Computed values

compound  symmetry  functional  formation energy [eV/atom]
OsMnO₄  Cmmm, No. 65  GGA-PBEsol  -1.38